- amorphous Al2O3 with 7.2 F per nm², surface Al atom (bonded to F and 4 O, and to O of the adsorbate; 1.8 Å below the adsorbate-free surface's top heavy atom) beside intact adsorbed CoCp(CO)2, coverage 0.90 per nm²: PBEsol ΔSCF on r2SCAN+rVV10 geometries (remark: its lab check passed, but had no case like this; one small patch, and a learned potential made the glass; the surface is metastable, as it has a lower form; its calibration, in a metal, may not carry over; a bond of the surface opens) Al 2p3/2 core ionization energy (relative to the vacuum level of the surface with no adsorbate, calibrated using one experimental peak) 81.46 eV